DFT results

PBEsol gives SrBa2NSb in P4/mmm a shear modulus (VRH average) of 30.89 GPa, a Hill Young's modulus E_H of 75.00 GPa, an elastic stiffness constant C11 of 85.62 GPa, an elastic stiffness constant C12 of 19.88 GPa, an elastic stiffness constant C13 of 22.56 GPa and an elastic stiffness constant C33 of 92.72 GPa.

PBEsol predicts that ordered Cd0.5Zn0.5SiAs2 in I-4, #82 has an elastic stiffness constant C33 of 99.56 GPa, an elastic stiffness constant C44 of 50.15 GPa, an isotropic Poisson ratio (VRH) of 0.274, a v_L (polycrystal) of 4.954 km/s, a transverse sound velocity v_t of the polycrystalline aggregate of 2.765 km/s and a Debye characteristic temperature from elastic data of 324.8 K.

LDA predicts that the As1 Ni5(110) surface in C2/m, #12 (film thickness 8.1 Å) has an average DOS within approximately ±0.2 eV of the Fermi level of 1.540 states/eV per atom.

r²SCAN predicts that I substituting for Se (next to 3 Mn and 1 Ti) in Mn2TiSe4 in P1 (1 in 20) has a substitution energy E_sub of 0.44 eV.